CuNiO2 (C2/m) by PBEsol (remark: without LO-TO splitting) => top optical phonon 440 cm-1
Ni2CuAl3 (P-3m1) by HSE06 => lowest optical phonon at the zone centre (negative if imaginary) 119.8 cm⁻¹
Sr2AsCl (R-3m) by vdW-DF2 => hole mass (harmonic mean over directions) 0.563 m_e, shear modulus (Hill average) 17.29 GPa, Young's modulus (Hill average) 43.20 GPa, elastic constant C11 59.71 GPa, elastic constant C12 18.44 GPa
KRbGa2Te4 (I422) by SevenNet-0 (machine-learned potential) => volume 34.7 Å³/atom
ordered Sn0.5Ge0.5Se2 (Cmmm) by LDA => density of states within about 0.2 eV of the Fermi level 0.427 states/eV per atom
CaHgBr2 (R-3m) by r2SCAN (remark: without LO-TO splitting) => top optical phonon 233 cm-1
CaMg3C4N8 (R-3m) by PBEsol => energy of formation -0.74 eV/atom
Ag3Ga (Pm-3m), (111) biaxial strain, ε = -1.6% by PET-OMat-S (machine-learned potential) => volume 17.3 Å³/atom